cubic Cr₃Co₂SiC (Fd3̄m) was studied in DFT (r2SCAN) (remark: the magnetic order is undecided), where its net magnetization equals 0.84 μB per atom.

Within r²SCAN+rVV10, 3R-NbS₂ (R3m) is found to have a net magnetization of 0.00 μB per atom.

monoclinic FeTaO₄ (P2₁/c) was studied in r²SCAN+U+rVV10, where its net magnetization equals 0.00 μB per atom.

rhombohedral ThVN₃ (R3m) was studied in DFT (r2SCAN), where its net magnetization equals 0.00 μB per atom.

Within DFT (r2SCAN), triclinic GdZrO₄ (P1̄) (remark: the magnetic order is undecided) is found to have a net magnetization of 0.06 μB per atom.

Within DFT (r2SCAN), orthorhombic Y₂Si (Amm2) (remark: the magnetic order is undecided) is found to have a net magnetization of 0.17 μB per atom.

Within r²SCAN+U, orthorhombic NiCoO₃ (Fddd) is found to have a net magnetization of 0.00 μB per atom.

hexagonal FeMoCl₆ (P6̄2m) was studied in r²SCAN+U+rVV10, where its net magnetization equals 0.00 μB per atom.

Within r²SCAN+rVV10, monoclinic Ir₂O₅ (C2/c) is found to have a net magnetization of 0.00 μB per atom.

Within DFT (r2SCAN), cubic Hf₂MnIr (Fm3̄m) is found to have a net magnetization of 0.00 μB per atom.

Within DFT (r2SCAN), hexagonal Mn₃Au (P6₃/mmc) is found to have a net magnetization of 0.95 μB per atom.

Within DFT (r2SCAN), cubic Mn₃Ni₂₄Ge₅ (Pm3̄m) is found to have a net magnetization of 0.63 μB per atom.

Within r²SCAN+rVV10, orthorhombic BaIn₂Ge₂As₂ (Cmcm) is found to have a net magnetization of 0.00 μB per atom.

monoclinic Ti₂Zn₃Si (C2/c) was studied in DFT (r2SCAN) (remark: the magnetic order is undecided), where its net magnetization equals 0.02 μB per atom.

Within DFT (r2SCAN), triclinic CuGaAl₂PN₅ (P1) is found to have a net magnetization of 0.00 μB per atom.

Be8SiC5 (P-4m2) was studied in DFT (r2SCAN), where its net magnetization equals 0.00 μB per atom.

monoclinic Ag₂MnSe₃S (Pc) was studied in r²SCAN+rVV10, where its net magnetization equals 0.00 μB per atom.

Within DFT (r2SCAN), monoclinic SrGa₂GeSiO₈ (P2₁/c) is found to have a net magnetization of 0.00 μB per atom.

Within r²SCAN+rVV10, orthorhombic MgAlSb (Cmcm) is found to have a net magnetization of 0.00 μB per atom.

Zr2MnB6 (Pbam) was studied in DFT (r2SCAN), where its net magnetization equals 0.00 μB per atom.

cubic Ti₆AlSb (Pm3̄) was studied in DFT (r2SCAN), where its net magnetization equals 0.88 μB per atom.

Within DFT (r2SCAN), monoclinic Ta₄N (P2₁/c) is found to have a net magnetization of 0.00 μB per atom.

Within DFT (r2SCAN), orthorhombic ordered Hg₀.₅Zn₀.₅Se (Ibam) is found to have a net magnetization of 0.00 μB per atom.

Within DFT (r2SCAN), orthorhombic CsSrBr₃ (Pnma) is found to have a net magnetization of 0.00 μB per atom.